CoMoNi₂, (001) slab, ~8 Å thick ({0001} of the parent hexagonal lattice), outermost Co replaced by Pt | BEEF-vdW | E_vac − EF 5.41 eV